With r2SCAN+rVV10, we obtain for Ta(NMe2)5 adsorbed on 4H-SiC(0001), with one H on each top Si atom (coverage 1.02 per nm², intact) a slab deformation energy of 0.00 eV, an adsorbate preparation energy of 0.03 eV, an adsorbate-surface interaction energy relative to the deformed fragments of -0.62 eV and a non-local dispersion part of the adsorption energy of -0.61 eV.

With r2SCAN+rVV10, we obtain for one Y atom on a substrate-free 1T-PtSe2 single layer with an isolated Se vacancy in the upper atomic plane of Se (adsorbed from below) a QTAIM charge of Y of 1.84 e, an Y magnetic moment (Hirshfeld) of 0.01 μB, a N↑ − N↓ of 1 μB, a shortest yttrium–selenium distance of 2.61 Å and a shortest yttrium–platinum distance of 2.72 Å.

With rev-vdW-DF2, we obtain for a single P_Si defect 1.9 Å beneath the Si-terminated NbSi2(10-12) surface (remark: this method missed its lab check on pure metals) an energy change on replacing one silicon atom with phosphorus drawn from gaseous PH3 less 3/2 H2, the removed atom going to solid silicon of -0.75 eV and a segregation energy E_seg with respect to the same type of site at a depth of 4.1 Å (negative if this site is favoured) of -0.19 eV.

With r2SCAN-D4//ωB97X-D3(BJ), we obtain for gaseous Hf(NHMe)(OMe)3 (name: trimethoxo(methylamido)hafnium) (remark: not checked against measurements; the ion is at best metastable) an adiabatic electron affinity of -0.45 eV and a VDE of the anion of 0.51 eV.

With PBE0-D3(BJ)/SMD//B3LYP-D4, we obtain for the aqueous cleavage of the Si-O bond of Si(OH)F2-OSi(OH)3 (a cluster model of SiO2) by acid hydrolysis with H3O⁺ (3 further explicit waters, etchant at 1 mol/L, associative path) (remark: this method missed its lab check; probably too high, as the hydronium must stay beside the bond) a free energy of the pre-reaction complex with respect to the isolated reactants at 25 °C of 16.3 kJ mol⁻¹, a free energy of the Si–O bond-forming transition state TS1 relative to the isolated reactants at 25 °C of 52.6 kJ mol⁻¹, a ΔG(INT1, adduct) at 25 °C relative to separated reactants of 44.7 kJ mol⁻¹, a relative Gibbs energy of TS2 (hydrogen transfer, 25 °C, separated reactants as zero) of 73.3 kJ mol⁻¹, a Gibbs free energy of the second intermediate (adduct) relative to the separated reactants at 25 °C of 71.2 kJ mol⁻¹ and a ΔG‡ for H transfer via TS3 measured from the separated reactants at 25 °C of 71.9 kJ mol⁻¹.

Calculations on gaseous MgEt (name: ethylmagnesium) with ωB97M-V//ωB97X-D3(BJ) (remark: not checked against measurements) yield an adiabatic ionization potential of 6.38 eV.

With optB88-vdW//rev-vdW-DF2, we obtain for surface-bound Ta(CH3C(CH2)CH3)Br4 on Al3Ta(110) with aluminum termination (remark: the same calculation in rev-vdW-DF2 missed its lab check) a formation energy relative to Ta(s), HBr(g), CH4(g) and H2(g) of -2.40 eV.

With CCSD(T)//ωB97X-D3(BJ), we obtain for non-resonant production of the fragment ion pair Sb⁺ + CF3⁻ by electron impact on gaseous Sb(CF3) (remark: not checked against measurements; an atom's spin-orbit lowering may be too small) a thermochemical onset at 0 K of 8.91 eV.

With HSE06-D3(BJ)//r2SCAN+rVV10 with a ωB97M-V cluster correction, we obtain for the reaction Si-H* + Ir(acac)3 → Si-Ir(acac)2* + Hacac (ligand exchange on a hydrogen-ended surface) on dimerized Si(100)-(2×1), θ(H) = 1 ML, one H on every dimer atom (1.18 nm² surface cell) (remark: not checked against measurements; a structure isn't fully relaxed) an adsorption energy prior to reaction, negative for binding of -0.81 eV, an E_rxn (separated products vs. separated reactants) of 0.59 eV and a reaction energy from separated reactants to adsorbed products, before desorption of -0.41 eV.

Calculations on diffusion of the W self-interstitial along the coincidence interface of tetragonal WSi2(110) with N-terminated TiN(111) (matched at 4:9 surface cells, rotated by 0.2°, TiN strained by 1.2% and 0.4%) with RPBE (remark: the same calculation in r2SCAN missed its lab check; an idealized interface) yield a ΔE_seg (reference: same defect in bulk WSi2, negative = segregation favored) of -8.03 eV.

With harmonic transition-state theory on rev-vdW-DF2, we obtain for the surface reaction Al(CH3)3Cl(ads) + ScCl2(ads) → Al(CH3)2Cl(ads) + Sc(CH3)Cl2(ads) on Al/Sc-terminated Al3Sc(111) (remark: this method missed its lab check on barriers; an adsorbate has partly split; the saddle is only one stage's, and another may be higher; DFT didn't follow the whole path) a common logarithm of the rate constant of the forward reaction in s⁻¹ per site, at 200 °C and unit coverages of 10.7, a common logarithm of the rate constant of the forward reaction in s⁻¹ per site, at 300 °C and unit coverages of 11.0 and a common logarithm of the rate constant of the forward reaction in s⁻¹ per site, at 400 °C and unit coverages of 11.2.

With ωB97M-V//r2SCAN+rVV10, we obtain for SiHMe3 adsorbed on α-cristobalite SiO2(101) with 4.9 single silanols per nm² (coverage 0.61 per nm², intact) (remark: the same calculation in r2SCAN+rVV10 missed its lab check) an E_slab+ads − E_slab − E_ads,free of -0.43 eV.

Calculations on CH2CHC(O)CHCCHC* → CHCHC(O)CHCCHC* + H* on Ru(0001) with harmonic transition-state theory on rev-vdW-DF2 (remark: this method missed its lab check on barriers) yield a lg(k_fwd/s⁻¹) at 200 °C of 10.2, a lg(k_fwd/s⁻¹) at 300 °C of 10.7, a lg(k_fwd/s⁻¹) at 400 °C of 11.1 and a log10 of the backward rate constant in site⁻¹ s⁻¹ at 300 °C and unit coverages of 7.4.

With HSE06, we obtain for a gallium atom occupying a silicon lattice site in beta-trisilicon tetranitride (overall spin moment 1 μB when the defect charge is 0, 0 μB when it is -1) (remark: such values missed their lab check) an effective vibrational quantum ħΩ at charge 0 along the generalized coordinate Q between charge states 0 and -1 of 52 meV, a relaxation energy in charge state -1, from the equilibrium geometry of charge state 0 of 0.87 eV, a SHR in charge state -1, from the geometry of charge state 0 of 12, an effective vibrational quantum ħΩ at charge -1 along the generalized coordinate Q between charge states 0 and -1 of 63 meV and a PL FWHM (0 K, electron capture, initial charge 0) of 0.62 eV.

With PBEsol, we obtain for the Σ59 (553)[1-10] symmetric tilt grain boundary in fcc Ir (remark: the same calculation in r2SCAN missed its lab check) a grain-boundary energy, γGB of 1.669 J/m².

Calculations on the Lu + Tl system (two neutral atoms in free space) (lowest potential curve found, separated-atom asymptote set to zero) with scalar-relativistic PBE0 (remark: not checked against measurements) yield an interatomic potential energy U(r) at r = 1 Å of 318.8 eV and an interatomic potential energy U(r) at r = 1.1 Å of 203.1 eV.

With ωB97M-V/C-PCM//B3LYP-D4, we obtain for the aqueous oxidation of the Si-H bond of Si-H on the dimer of a nine-atom cage cut from Si(100) and capped with H (a cluster model of silicon) by peracetic acid (microsolvated by 3 additional waters, 1 mol/L etchant, concerted oxidation) (remark: this method missed its lab check; probably too high, as this functional overestimates saddles with a long O-O bond) a transition-state free energy at 25 °C referenced to infinitely separated reactants (Si–O and H–O bonds formed, Si–H and O–O bonds broken, 2 H transferred) of 147.1 kJ mol⁻¹.

Calculations on antipolar o-Hf0.5Zr0.5O2 (Pbca) with 18.8% Yb cation substitution compensated by 4.69% vacancies on the O sublattice (zero external stress, random alloy modelled by one Hf13Zr13Yb6O61 SQS) with r²SCAN (remark: not checked against measurements; a more distorted form of the stress-free antipolar phase is lower) yield a shortest axis of the pseudocubic unit cell of 5.102 Å, a median of the three pseudocubic lattice parameters of 5.144 Å and a longest edge of the pseudocubic cell of 5.224 Å.

With PBEsol on r2SCAN geometries, we obtain for an Mo atom dissolved interstitially in amorphous Pd80Si20 (geometry-optimized from the largest cavities, site average) (remark: not checked against measurements; a learned potential made the glass; the electronic state varies in some hops) a solution energy at the easiest hop's saddle against bulk Mo of 2.23 eV.

With r2SCAN-D4//ωB97X-D3(BJ), we obtain for the gas-phase ligand exchange WCl6 + AlI3 → WCl5I + AlClI2 (remark: not checked against measurements) a ΔHr(T = 298 K) of 0.6 kJ mol⁻¹.

Calculations on amorphous indium zinc oxide (In:Zn = 5:1 in atomic ratio) with interstitial oxygen (at a site where it rests at charge 0 as a peroxide ion, with O bonded to In at 2.24 Å, In at 2.26 Å, In at 2.48 Å, and O bonded to Zn at 1.99 Å, In at 2.16 Å, In at 2.47 Å) with r²SCAN (remark: a learned potential made the glass; not checked against measurements, and a related check on crystals missed; one site in one model) yield a (0/2−) thermodynamic transition level above the valence band edge of 0.40 eV.

Calculations on an O atom (neighbours Zn at 1.93 Å (which has 4 O), Zn at 2.04 Å (4 O), Zn at 2.09 Å (5 O), In at 2.13 Å (5 O); 2.58 Å from the defect) at an O vacancy holding one H (charge +1; as H on metal; the missing O was bonded to 2 In, 1 Ga and 1 Zn; nearest metals Ga at 2.0 Å, In at 2.3 Å, Zn at 2.3 Å, In at 2.4 Å and Zn at 3.3 Å) in amorphous InGaZnO4 (a-InGaZnO4) with LAK on r2SCAN geometries (remark: such values missed their lab check; a learned potential made the glass; the sign means little, as η is near 1) yield a ¹⁷O quadrupole coupling C_Q (eQV_zz/h) of -1.70 MHz and an EFG asymmetry parameter η of 0.81.

Calculations on the reaction OH* + nPrCOOH → C4H7O2* + H2O (nPrCOOH = butanoic acid) on a-HfO2 with an OH site density of 6.7 sites/nm² (A = 1.19 nm², P = 10 Pa) with transition-state theory on rev-vdW-DF2//r2SCAN+rVV10 (remark: this method missed its lab check on sticking probabilities; an upper limit; no saddle was found; one patch of a glass that a learned potential made; other bonds change too; with estimated vibrations) yield a log10 of the net rate per site in s⁻¹ at 150 °C, for this reaction in the absence of competing ones of 4.4, a log10 of the net rate per site in s⁻¹ at 250 °C, for this reaction in the absence of competing ones of 4.4, a log10 of the net rate per site in s⁻¹ at 350 °C, for this reaction in the absence of competing ones of 4.3 and a log10 of the net rate per site in s⁻¹ at 450 °C, for this reaction in the absence of competing ones of 4.2.

With transition-state theory on r2SCAN+rVV10, we obtain for the reaction Ti-O + H2O → Ti-OH + H-O of one molecule with one Ti-O bond in non-crystalline TiSi2O6 (at a representative 1.8 Å Ti–O bond, with the attacked Ti coordinated by 5 O, and the leaving O by 1 Si and 1 Ti at 123° to that bond) (remark: not checked against measurements; a learned potential made the glass; other bonds change too; includes the molecule's move from another atom, where it may react more easily; rough, as the saddle's unstable mode wasn't resolved; the attacked bond doesn't fully break; a higher saddle may lie on the way; no tunnelling or back reaction) a log10 of the pre-exponential factor in s⁻¹ at 25 °C, including the zero-point contribution of 14.2, a log10 of the pre-exponential factor in s⁻¹ at 400 °C, including the zero-point contribution of 13.7 and a log10 of the pre-exponential factor in s⁻¹ at 900 °C, including the zero-point contribution of 13.5.